First-principles data

WRhNi₂ intermetallic [P4/mmm] was studied in v2-sregTM, where its density of states within about 0.2 eV of the Fermi level equals 1.338 states/eV per atom and its mean Fermi velocity equals 2.141 10⁵ m/s.

Ca₂CoZnO₂S₂ [P3m1] was studied in TPSS, where its net moment equals 0.38 μB per atom.

Within BEEF-vdW, Sc₄GaC₂Sb [P-6m2] is found to have a density of states within about 0.2 eV of the Fermi level of 0.350 states/eV per atom.

Within HSE06+BSE, C8H16N2O8S2 [P-1] (-0.5% uniaxial strain along [001]) is found to have a binding energy of the lowest direct exciton of 2.915 eV.